compound	system	method	remark	d_min(F_ads–Al_surf) [Å]	maximum bond length r_max(F–Al_surf) [Å]	z − z(top heavy atom of the adsorbate-free surface) [Å]
bare AlN (10-10) substrate	F atom (bonded to 2 Al of the surface) of reacted F2 (split into 2 × F (on Al)), surface coverage 1.08 nm⁻²	r2SCAN+rVV10	other products may be lower	1.79	1.80	-0.2